Within r2SCAN meta-GGA, Co<sub>Al</sub><sup>×</sup> in CoCuAl [P3m1, no. 156] (27-atom supercell) is found to have an average outward displacement of the defect's nearest neighbors of -0.027 Å and a displacement d<sub>max</sub> of the most displaced host atom of 0.065 Å.

Within GGA-PBEsol, a neutral Br vacancy (6-fold site) in Rb2GeClBr3 [Immm] (35-atom cell) is found to have an average outward displacement of the defect's nearest neighbors of -0.413 Å and a displacement d<sub>max</sub> of the most displaced host atom of 0.413 Å.

Within r2SCAN+D3(BJ), a neutral Mo vacancy (next to 3 S and 3 Se) in WMo3S4Se4 [P-6m2] (36-atom cell) is found to have an average outward displacement of the defect's nearest neighbors of 0.017 Å and a displacement d<sub>max</sub> of the most displaced host atom of 0.149 Å.

Within r2SCAN meta-GGA, V<sub>Ga</sub><sup>×</sup> in Co<sub>3</sub>Ga<sub>3</sub>Ge [R-3m, no. 166] (28-atom supercell) is found to have an average outward displacement of the defect's nearest neighbors of 0.036 Å and a displacement d<sub>max</sub> of the most displaced host atom of 0.126 Å.

V<sub>C</sub><sup>×</sup> (site 6 of 8) in ZrSiC<sub>2</sub> [P3m1, no. 156] (48-atom supercell) was studied in GGA-PBEsol (remark: doubtful: the result may have an error that comes from the set-up or the analysis), where its average outward displacement of the defect's nearest neighbors equals 0.165 Å.

Sn<sub>Ag</sub><sup>×</sup> (site 6 of 7) in AuAg<sub>12</sub>Sn<sub>3</sub> [Amm2, no. 38] (32-atom supercell) was studied in r2SCAN meta-GGA, where its average outward displacement of the defect's nearest neighbors equals 0.047 Å and its displacement d<sub>max</sub> of the most displaced host atom equals 0.124 Å.

V<sub>Ru</sub><sup>×</sup> (next to 1 Ag, 9 Al and 4 Ru) in Ru<sub>2</sub>NiAgAl<sub>6</sub> [Amm2, no. 38] (30-atom supercell) was studied in r2SCAN meta-GGA, where its average outward displacement of the defect's nearest neighbors equals -0.044 Å and its displacement d<sub>max</sub> of the most displaced host atom equals 0.217 Å.

Within r2SCAN meta-GGA, a neutral Mg vacancy (site 2 of 2) in Mg2HgZnTe4 [P3m1] (32-atom cell) is found to have an average outward displacement of the defect's nearest neighbors of -0.183 Å and a displacement d<sub>max</sub> of the most displaced host atom of 0.337 Å.

V<sub>N</sub><sup>×</sup> (next to 1 Hf and 5 Ti) in HfTi<sub>2</sub>N<sub>3</sub> [P4/nmm, no. 129] (48-atom supercell) was studied in r2SCAN meta-GGA, where its average outward displacement of the defect's nearest neighbors equals 0.061 Å and its displacement d<sub>max</sub> of the most displaced host atom equals 0.105 Å.

Within r2SCAN meta-GGA, a neutral Sc vacancy (next to 3 P and 3 S) in Sc6P2S3O [P-1] (36-atom cell) is found to have an average outward displacement of the defect's nearest neighbors of -0.011 Å and a displacement d<sub>max</sub> of the most displaced host atom of 0.129 Å.

Hg<sub>Zn</sub><sup>×</sup> (next to 3 S and 1 Se) in HgZn<sub>2</sub>SSe<sub>2</sub> [P3m1, no. 156] (24-atom supercell) was studied in HSE06 hybrid DFT, where its average outward displacement of the defect's nearest neighbors equals 0.145 Å and its displacement d<sub>max</sub> of the most displaced host atom equals 0.192 Å.

Within r2SCAN meta-GGA, a neutral Hf-on-Ag antisite in HfRh2Ag [P4/mmm] (32-atom cell) is found to have an average outward displacement of the defect's nearest neighbors of 0.018 Å and a displacement d<sub>max</sub> of the most displaced host atom of 0.136 Å.

Within r2SCAN meta-GGA, V<sub>Si</sub><sup>×</sup> (8-fold site) in Ca<sub>2</sub>AuZn<sub>4</sub>Si<sub>3</sub> [P-4m2, no. 115] (30-atom supercell) is found to have an average outward displacement of the defect's nearest neighbors of -0.017 Å and a displacement d<sub>max</sub> of the most displaced host atom of 0.084 Å.

Within r2SCAN meta-GGA, P<sub>As</sub><sup>×</sup> (site 4 of 5) in In<sub>7</sub>GaP<sub>3</sub>As<sub>5</sub> [P1, no. 1] (32-atom supercell) is found to have an average outward displacement of the defect's nearest neighbors of -0.061 Å and a displacement d<sub>max</sub> of the most displaced host atom of 0.071 Å.

Within r2SCAN meta-GGA, Ru<sub>W</sub><sup>×</sup> in W<sub>2</sub>Ru<sub>5</sub>Ir [I4/mmm, no. 139] (32-atom supercell) is found to have an average outward displacement of the defect's nearest neighbors of -0.021 Å and a displacement d<sub>max</sub> of the most displaced host atom of 0.025 Å.

Cu<sub>Mn</sub><sup>×</sup> in MnRh<sub>4</sub>CuGa<sub>2</sub> [P4/mmm, no. 123] (32-atom supercell) was studied in r2SCAN meta-GGA (remark: not the ground state), where its average outward displacement of the defect's nearest neighbors equals -0.016 Å and its displacement d<sub>max</sub> of the most displaced host atom equals 0.016 Å.

Within r2SCAN meta-GGA, a neutral Al vacancy (site 1 of 7) in Al7P5As2 [Cm] (42-atom cell) is found to have an average outward displacement of the defect's nearest neighbors of 0.047 Å and a displacement d<sub>max</sub> of the most displaced host atom of 0.057 Å.

Sb<sub>Al</sub><sup>×</sup> (site 2 of 6) in Al<sub>6</sub>P<sub>3</sub>As<sub>2</sub>Sb [Cm, no. 8] (72-atom supercell) was studied in HSE06 hybrid DFT, where its average outward displacement of the defect's nearest neighbors equals 0.273 Å and its displacement d<sub>max</sub> of the most displaced host atom equals 0.307 Å.

Within GGA-PBEsol, V<sub>Np</sub><sup>×</sup> in NpGe<sub>3</sub> [P4/mmm, no. 123] (32-atom supercell) is found to have an average outward displacement of the defect's nearest neighbors of -0.119 Å and a displacement d<sub>max</sub> of the most displaced host atom of 0.124 Å.

V<sub>Sn</sub><sup>×</sup> in Ti<sub>2</sub>Ir<sub>2</sub>Sn [P4/mbm, no. 127] (30-atom supercell) was studied in r2SCAN meta-GGA, where its average outward displacement of the defect's nearest neighbors equals 0.008 Å and its displacement d<sub>max</sub> of the most displaced host atom equals 0.053 Å.

V<sub>As</sub><sup>×</sup> in Al<sub>3</sub>P<sub>2</sub>As [P3m1, no. 156] (24-atom supercell) was studied in r2SCAN meta-GGA, where its average outward displacement of the defect's nearest neighbors equals -0.184 Å and its displacement d<sub>max</sub> of the most displaced host atom equals 0.237 Å.

V<sub>S</sub><sup>×</sup> (site 6 of 6) in PbCdS<sub>2</sub> [P1, no. 1] (24-atom supercell) was studied in r2SCAN meta-GGA, where its average outward displacement of the defect's nearest neighbors equals -0.169 Å and its displacement d<sub>max</sub> of the most displaced host atom equals 0.870 Å.

Within GGA-PBEsol, V<sub>Mn</sub><sup>×</sup> in RbMnSe<sub>2</sub> [I-4m2, no. 119] (36-atom supercell) is found to have an average outward displacement of the defect's nearest neighbors of -0.005 Å and a displacement d<sub>max</sub> of the most displaced host atom of 0.254 Å.

Within r2SCAN meta-GGA, V<sub>W</sub><sup>×</sup> (next to 8 Mo) in W<sub>3</sub>Mo<sub>4</sub> [I4/mmm, no. 139] (35-atom supercell) is found to have an average outward displacement of the defect's nearest neighbors of -0.016 Å and a displacement d<sub>max</sub> of the most displaced host atom of 0.025 Å.

Within r2SCAN meta-GGA, a neutral Hg vacancy in Na2HgBr4 [Cmmm] (28-atom cell) is found to have an average outward displacement of the defect's nearest neighbors of 0.233 Å and a displacement d<sub>max</sub> of the most displaced host atom of 0.545 Å.

Within r2SCAN meta-GGA, a neutral Ga-on-Mn antisite in MnIr4Ga3 [I4/mmm] (32-atom cell) is found to have an average outward displacement of the defect's nearest neighbors of -0.033 Å and a displacement d<sub>max</sub> of the most displaced host atom of 0.050 Å.

Within r2SCAN meta-GGA, V<sub>O</sub><sup>×</sup> (site 2 of 8) in Mg<sub>4</sub>CdZn<sub>3</sub>O<sub>8</sub> [P3m1, no. 156] (48-atom supercell) is found to have an average outward displacement of the defect's nearest neighbors of -0.085 Å and a displacement d<sub>max</sub> of the most displaced host atom of 0.431 Å.

Within r2SCAN meta-GGA, V<sub>Ir</sub><sup>×</sup> in YIrAsO [P4/nmm, no. 129] (32-atom supercell) is found to have an average outward displacement of the defect's nearest neighbors of -0.211 Å and a displacement d<sub>max</sub> of the most displaced host atom of 0.212 Å.

V<sub>Cu</sub><sup>×</sup> in Ti<sub>2</sub>WCu [P4/mmm, no. 123] (32-atom supercell) was studied in r2SCAN meta-GGA (remark: doubtful: a label or description may not fit the structure that was computed), where its average outward displacement of the defect's nearest neighbors equals -0.003 Å.

V<sub>Ni</sub><sup>×</sup> (site 2 of 2) in TaNi<sub>6</sub>Ga [P-6m2, no. 187] (24-atom supercell) was studied in r2SCAN meta-GGA, where its average outward displacement of the defect's nearest neighbors equals -0.019 Å and its displacement d<sub>max</sub> of the most displaced host atom equals 0.097 Å.

Within GGA-PBEsol, Pb<sub>K</sub><sup>×</sup> in K<sub>2</sub>CuPbN<sub>6</sub>O<sub>12</sub> [Fmmm, no. 69] (44-atom supercell) is found to have an average outward displacement of the defect's nearest neighbors of -0.058 Å and a displacement d<sub>max</sub> of the most displaced host atom of 0.305 Å.

Within r2SCAN meta-GGA, V<sub>Si</sub><sup>×</sup> (site 2 of 2) in Sn<sub>5</sub>Ge<sub>5</sub>Si<sub>2</sub> [Cm, no. 8] (36-atom supercell) (remark: doubtful: a label or description may not fit the structure that was computed) is found to have an average outward displacement of the defect's nearest neighbors of -0.501 Å.